First-principles data

According to DFT-r2SCAN, migration of the rhodium interstitial in TiAlN₂ in No. 141 (ordered alloy) has a Bader charge of Rh (in the lowest state) of -0.77 e, a magnetic moment of Rh (in the lowest state) of 0 μB, a relaxation volume (in the lowest state) of 26.1 Å³, a shortest Rh-N distance (in the lowest state) of 1.95 Å, a shortest Rh-Al distance (in the lowest state) of 2.15 Å and a shortest Rh-Ti distance (in the lowest state) of 2.36 Å.

According to DFT-r2SCAN, one extra Rh atom in nickel monosilicide (NiSi) in No. 62 (on a Ni site, having kicked out the Ni atom) has a Bader charge of Rh of -1.17 e, a magnetic moment of Rh of 0 μB, a relaxation volume of 17.8 Å³, a shortest Rh-Si distance of 2.31 Å and a shortest Rh-Ni distance of 2.60 Å.

According to DFT-r2SCAN, an extra Rh atom in densified amorphous SiO2 (charge +2, mean over cells' lowest sites) (remark: the glass is a bond-switching model) has a Bader charge of Rh of 1.21 e and a net spin moment of 2 μB.

At the DFT-r2SCAN level, Rh migration by the interstitial mechanism in IrO2 in P42/mnm shows a Bader charge of Rh (at the transition state) of 0.91 e, a magnetic moment of Rh (at the transition state) of 0.99 μB, a relaxation volume (at the transition state) of 13.0 Å³, a shortest Rh-O distance (at the transition state) of 2.01 Å and a shortest Rh-Ir distance (at the transition state) of 2.45 Å.

According to DFT-r2SCAN, an extra Rh atom in amorphous sp²-bonded BN (charge 0, mean over cells) (remark: the glass is a bond-switching model; the guest binds to a flaw of the glass in some cells) has a Bader charge of Rh (at the start of migration) of 0.21 e, a net spin moment (at the start of migration) of 1 μB, a distance from Rh to its nearest atom (at the start of migration) of 1.99 Å and a strain energy of the glass (at the start of migration) of -0.58 eV.

At the r2SCAN on r2SCAN+rVV10 geometries level, a surface Rh atom (bonded to 9 Rh, and to C of the adsorbate; 0.1 Å above the adsorbate-free surface's top heavy atom; one of 3 alike) beside the adsorbed product of the step NMe2* → NMe* + CH3* (earlier: NMe2 is adsorbed alone) on bare Rh(111) slab (adsorbate coverage of 1.01 per nm²) (remark: the product may have lower forms) shows a Bader charge of Rh (ground state) of 0.04 e, a Bader charge of Rh (with the core hole, counting its charge) of -0.08 e and a range of the initial-state Rh 3d5/2 shifts over the like atoms (highest less lowest) of 0.10 eV.

According to DFT-r2SCAN, migration of the rhodium interstitial in molybdenum hemicarbide (Mo₂C) in No. 60 (axes a < c < b) has a Bader charge of Rh (at the transition state) of -0.49 e, a magnetic moment of Rh (at the transition state) of 0 μB, a relaxation volume (at the transition state) of 17.8 Å³, a shortest Rh-Mo distance (at the transition state) of 2.24 Å and a shortest Rh-C distance (at the transition state) of 2.29 Å.

At the DFT-r2SCAN level, an Rh atom dissolved interstitially in amorphous Y₂Si₂O₇ (defect charge 0, ensemble average over cells) (remark: a learned potential made the glass) shows a Bader charge of Rh (at the transition state of migration) of 0.03 e, a net spin moment (at the transition state of migration) of 1 μB, a distance from Rh to its nearest atom (at the transition state of migration) of 2.12 Å and a strain energy of the glass (at the transition state of migration) of 1.18 eV.